formula, system, method, remark, result
(101) face of alpha-cristobalite SiO2 carrying 4.9 hydroxyls per square nanometre as single silanols, "Sc atom (bonded to 11 C, and to O of the surface) of intact adsorbed Sc(MeCp)3, coverage 0.61 per nm²", r²SCAN on r²SCAN+rVV10 geometries, "partly dissociated, with a bond stretched by over 18%", "net Bader charge of the scandium atom in the ground state 1.80 e; QTAIM charge of Sc in the presence of the core hole, including the hole's charge 1.63 e; increase in the adsorbate's Bader electron population with the core hole (an overestimate of the charge transfer) 0.08"
GaN (gallium nitride), "Sc_Ga–Be_i pair, charge +2, atom: Sc with 4 N at 2.05 to 2.16 Å, part of the defect", r2SCAN, -, net Bader charge on Sc in the ground state 1.89 e
monoclinic zirconium dioxide, "F_O–Sc_Zr pair, charge 0, on the O site with 3 Zr at 2.05 to 2.16 Å, atom: Sc with 6 O at 2.06 to 2.32 Å and 1 F at 2.18 Å, part of the defect", r2SCAN, -, net Bader charge on Sc in the ground state 2.13 e